Q: What does r2SCAN give for WAlCN (P63mc)?
A: The formation energy per atom is -0.55 eV per atom.

Q: What does r2SCAN+U give for Mg5NiO6 (Amm2, orthorhombic)?
A: The density is 3.48 g/cc and the energy above the convex hull of competing phases is 94 meV/atom.

Q: What does r2SCAN give for a (113)-oriented RhIrP surface (P4/nmm, tetragonal)?
A: The surface energy is 2.07 J m⁻².

Q: What does r2SCAN give for SrPdF4 (I4/mcm, tetragonal)?
A: The formation energy per atom is -2.85 eV per atom.

Task: estimate the r2SCAN result for a neutral Ba monovacancy in BaMgO2 (P3121, trigonal) (Ba-rich conditions).
Answer: energy of formation 8.57 eV

Q: What does r2SCAN give for Ca5YGe3 (Imm2, orthorhombic)?
A: The formation energy per atom is -0.70 eV per atom.

Task: estimate the r2SCAN result for Hf2Zn2N (P-3m1, trigonal).
Answer: average volume per atom 15.5 Å³ per atom

Task: estimate the r2SCAN result for La2NS (I4/mcm).
Answer: average volume per atom 22.1 Å³ per atom

Task: estimate the G0W0 from r2SCAN (with r2SCAN's spin-orbit coupling added) result for Bi2ZnS4 (Fd-3m, cubic).
Answer: calculated minimum direct band gap (G0W0+SOC) 1.87 eV and calculated Eg,dir − Eg (G0W0+SOC) 1.02 eV

Q: What does r2SCAN give for a (110)-oriented MgRhCuSn surface (F-43m, cubic) (remark: on (110), next to Cu and Rh)?
A: The adsorption energy ΔE_ads of H2 dissociated into neighboring fragments, calculated with r2SCAN is -0.58 eV.

Task: estimate the r2SCAN result for a (010)-oriented V4Mo3Tc surface (Pmmm, orthorhombic).
Answer: surface energy 2.97 J m⁻²

Task: estimate the r2SCAN result for UCo3B2 (P6/mmm, hexagonal).
Answer: highest magnetic moment on any atom 1.69 μB, magnetization 0.30 T, modulus of the electron spin polarization P(EF) 17 % and lowest energy among non-FM spin configurations, referenced to FM 32 meV per magnetic atom

Task: estimate the HSE06 result for NaGeN (Pnma).
Answer: calculated minimum vertical gap between the valence and conduction bands 1.90 eV

Q: What does r2SCAN give for Sr9Lu3ScGa2O18 (P-3c1)?
A: The formation energy per atom is -3.11 eV per atom.

Task: estimate the HSE06 result for Pb3ZnNb2O9 (Cm, monoclinic).
Answer: calculated electronic band gap 3.45 eV

Q: What does r2SCAN+rVV10 give for the (010) surface of InTh3Te2 (Cmcm)?
A: The surface energy is 0.53 J m⁻².